Computed values

intermetallic Hf2TcIr (P4/mmm) was studied in r2SCAN meta-GGA, where its ΔHf equals -0.88 eV/atom. Within r2SCAN+rVV10, for the best-conducting or the mean polarisation, Y3SeI2 (R-3m) is found to have an energy ħω_pl of the lowest plasma resonance (highest-conductivity or mean polarisation) of 16.56 eV.